First-principles data

- Mo(HCl)(NH2)Cl4* dissociation to Mo(NH2)Cl4* + HCl* on β-Mo2N(001) (Mo/N termination): rev-vdW-DF2 breaking Mo-Cl bond distance at the TS 3.07 Å, ν‡ (magnitude of the imaginary frequency, fixed slab) 79 1/cm, net atomic Bader charges summed over the adsorbate in the transition state -1.14 e, zero-point vibrational energy correction to the forward reaction barrier 0.00 eV